Calculated properties

MoSb₂Se in #14
functional: r2SCAN
ρλ figure of merit along the worst transport axis: 268 ×10⁻¹⁶ Ω m²

intermetallic Ca₃Rh₄Sn₂ in #12
functional: r2SCAN
ρλ figure of merit along the worst transport axis: 32.8 ×10⁻¹⁶ Ω m²

intermetallic La₆Mg₅In in #65
functional: r2SCAN
ρλ figure of merit along the worst transport axis: 24.5 ×10⁻¹⁶ Ω m²

Zr₆RhTe₂ (zirconium rhodium telluride) in #189
functional: r2SCAN
ρλ figure of merit along the worst transport axis: 56.7 ×10⁻¹⁶ Ω m²